| Compound | Case | Method | Remark | Result |
|---|---|---|---|---|
| freestanding ZrO2 membrane with (001) faces and 6 cation layers, derived from the tetragonal P42/nmc polymorph | indexed on a 3.6 × 3.6 × 5.2 Å cell, with 1 × (O replaced by NH) on each face per 26 Å² cell | HSE06 on r2SCAN+rVV10 geometries | not checked against measurements; the bare film is only metastable | ΔE_rxn of the bare slab with NH3, evolving H2O, per O exchanged for NH (negative if exothermic) 1.049 eV |
| vacuum-separated Hf0.5Zr0.5O2 (011) slab containing 8 cation planes and constructed from the non-centrosymmetric orthorhombic structure (space group Pca2_1) | polar axis c, Hf and Zr in alternate planes, with 1 × (O replaced by N on the positive face and O replaced by F on the negative face) per 37 Å² cell | one-shot HSE06 on r2SCAN+rVV10 orbitals and geometries | not checked against measurements; the bare film is only metastable | energy change from the bare film (per pair of charges put on the faces, taking up HF and NH3 and giving off H2O, negative if favorable) 0.025 eV; change in ionization potential relative to the bare film (from the bulk VBM, averaged over both surfaces) 0.22 eV |
| freestanding HfO2 membrane with (101) faces and 3 cation layers, derived from the tetragonal P42/nmc polymorph | indexed on a 3.6 × 3.6 × 5.2 Å cell, with 4 × (O replaced by 2 F) on each face per 45 Å² cell | r2SCAN+rVV10 | not checked against measurements; the bare film is only metastable; it may have no barrier to the lower form; only metastable | reaction energy relative to the bare film per O replaced by 2 F, consuming HF and releasing H2O (negative if favorable) -1.537 eV; change in ionization potential relative to the bare film (from the bulk VBM, averaged over both surfaces) 2.86 eV |